RhRu5Ta6 (space group C2/m) by vdW-DF2 → mean density of states in a window of roughly ±0.4 eV centred on EF 0.657 states/eV per atom
BaCoTaO5 (space group C2/c) by HSE06 → lattice constant a 6.957 Å, b-axis length 9.556 Å, length of lattice vector c 7.538 Å, density 6.573 g cm⁻³, average distance from each atom to its closest neighbor 1.984 Å, lattice angle β of the conventional cell 112.8 degrees
wurtzite InSb (space group P63mc) by r2SCANh → calculated largest gap near EF 0.457 eV, calculated energy gap between occupied and unoccupied states 0.457 eV [observed: InSb (zincblende, F-43m): band gap = 0.18 eV (298 K)]
Ag13Pd3 (space group Amm2) by LDA → mean density of states in a window of roughly ±0.4 eV centred on EF 0.264 states/eV per atom
Ga4NiPd2Ca (space group R-3m) by PET-OMat-S (machine-learned potential) → E_form -0.52 eV per atom
MnY2MgB (space group P4/mmm) by r2SCAN → atomic volume 22.1 Å³/atom
CsCl-type FeSi, substitutional bismuth impurity at the silicon site, 1/16 substitution by HSE06 → substitution energy 6.84 eV
SnHgK2Se4 (space group I-42m), (100) face, 12.0 Å slab by vdW-DF-cx → electron affinity (EA) 3.96 eV